First-principles data

Hf substituting for one Ru atom at a depth of 2.1 Å in Al/Ru-terminated RuAl(110) by rev-vdW-DF2 → vertical offset of Hf above the highest atoms of the clean substrate -1.83 Å, Hf displacement from the ideal lattice site 0.28 Å, nearest Hf–Ru separation 2.59 Å, nearest Hf–Al separation 2.75 Å, Hf Bader charge 1.17 e, Δr_max (host atoms) 0.49 Å